Simulation summary

| Crystal | Space group | Functional | Elastic shear modulus [GPa] | Young's modulus E [GPa] |
|---|---|---|---|---|
| SrMgS2 | R-3m | r2SCAN+rVV10 | 38 | 95 |
| Sn4Se3S5 | R3m | r2SCAN | 27 | 67 |
| GaCrSiO5 | P-1 | r2SCAN | 98 | 247 |
| TiSn4O6 | P-42_1c | PBEsol | 13 | 35 |
| Cs2Cu2SnSe2S2 | Ima2 | r2SCAN+rVV10 | 15 | 39 |
| RaPb2TeSe2 | P-3m1 | r2SCAN+rVV10 | 24 | 62 |
| Zr6Pd16Al7 | Fm-3m | r2SCAN | 64 | 170 |
| RbNaCaLu4O8 | P21/m | r2SCAN | 31 | 81 |
| AgPbRu2O7 | Imma | r2SCAN | 90 | 228 |
| MgNiGeO4 | Imma | r2SCAN+U | 100 | 256 |
| Rh5In6 | Immm | r2SCAN | 59 | 157 |
| HgBe2Te3 | I-4m2 | r2SCAN | 28 | 70 |